Formula & Case & Functional & Remark & Reflected Ar kinetic energy [eV] & Energy ratio E1/E0 of the scattered Ar projectile [%] & Exit angle of the scattered Ar from the surface normal [deg] & Angular deflection of the scattered argon from its initial direction [deg] \\
\hline
bare Mo(110) & one impact of a neutral 25 eV Ar atom, incident along the normal, aimed at a point 0.1 Å from the highest Mo atom, on a line that passes 0.10 Å from Mo at the top and 1.47 Å from Mo 2.1 Å below the top, slab at 0 K & r²SCAN molecular dynamics & one trajectory, not a mean & 6.56 & 26.2 & 11 & 169 \\